Calculated properties

InAuCu2Sn8 (space group I4/mmm) by TM (remark: doubtful: it includes the strain energy of another functional's geometry) -> formation energy -0.01 eV per atom
RhBaO6I (space group No. 149) by PBEsol -> Debye characteristic temperature from elastic data 355.2 K
Zn2Pt2YSr (space group No. 164) by revTPSS -> cell volume per atom 21.1 Å³/atom
Ag4SrBaGe2Si2 (space group No. 38), +4.5% biaxial strain in the (001) plane by PBEsol -> cell volume per atom 21.9 Å³/atom
SnGe3C2 (space group No. 156) by PBEsol -> mean density of states in a window of roughly ±0.2 eV centred on E_F 0.150 states/eV per atom, polycrystalline shear modulus in the Voigt-Reuss-Hill approximation 51.57 GPa, isotropic Young's modulus in the Voigt–Reuss–Hill (VRH) scheme 131.8 GPa, single-crystal elastic constant C11 157.7 GPa, single-crystal elastic constant C12 64.11 GPa, single-crystal elastic constant C13 57.50 GPa
Pb2SnSTe2 (space group P3m1), +1.6% biaxial strain in the (0001) plane by r2SCAN (remark: without LO-TO splitting) -> highest optical phonon frequency at Γ 174 cm^-1
Cu2SrO4 (space group No. 53), on the lattice of CaCu2O4 by DD-r2SCANH -> calculated electronic band gap 2.60 eV
Ni2PtW (space group No. 119) by MACE-MPA-0 (machine-learned potential) (remark: without LO-TO splitting) -> highest optical phonon frequency at Γ 234 cm^-1
CuRhZrMg (space group No. 216) by LDA -> formation energy -0.42 eV per atom
AgKSe (space group No. 129), +5.4% shear strain between [001] and [110] by PET-OMAD-S (machine-learned potential) (remark: without LO-TO splitting) -> highest optical phonon frequency at Γ 150 cm^-1
PdPtLa2P2 (space group No. 187), -1% biaxial strain in the (0001) plane by r2SCAN -> (0001) out-of-plane strain 0.917 %
InGa2Al3As4Sb2 (space group Cm), -3% uniaxial strain along [100] by PBEsol -> strain energy E_s 6.271 meV atom⁻¹, σ (uniaxial, tension positive) -2.570 GPa